Simulation summary

Compound  Case  Method  Remark  Aluminum-27 A-tensor principal value closest to zero [MHz]  Intermediate-magnitude principal component of A(²⁷Al) [MHz]  ²⁷Al principal hyperfine constant Aii (largest in magnitude) [MHz]
wurtzite AlN  substitutional scandium impurity at the aluminum site paired with a substitutional silicon impurity at the aluminum site, charge 0, spin 1/2, about C1 symmetry, nucleus: Al with 4 N at 1.86 to 1.91 Å, 5.29 Å from the atom with the most spin  HSE  the isotropic part lacks core polarization  29.4  29.7  34.1